## third transition state in the aqueous cleavage of the Si-N bond of Si(NH2)(OH)2-N(SiH3)2 (a cluster model of silicon nitride) by HF with H3PO4, 3 further explicit waters, etchant at 1 mol/L, its parts already together, associative path; at this point: Si-N breaks
B3LYP-D4/C-PCM results
distance between the central Si and the leaving N: 2.477 Å
absolute value of the imaginary frequency: 142 cm⁻¹

## first intermediate in the aqueous cleavage of the Si-N bond of Si(NHSiH3)(OH)2-NHSiH3 (a cluster model of silicon nitride) by HF2⁻ with NH4⁺, 3 further explicit waters, etchant at 1 mol/L, its parts already together, associative path; at this point: adduct
B3LYP-D4/C-PCM results
distance between the central Si and the leaving N: 1.762 Å
length of the new Si-F bond: 1.798 Å
entering group–reaction centre–leaving group bond angle: 87 deg